First-principles data

| formula | space group | system | functional | in-plane averaged hole mobility μ<sub>h</sub> (strained plane, T = 300 K) [cm²/(V s)] |
|---|---|---|---|---|
| tetragonal Al<sub>2</sub>PAs | P-4m2 | (001) in-plane biaxial strain of +3% | PBEsol on HSE06 bands + SOC | 260.6 |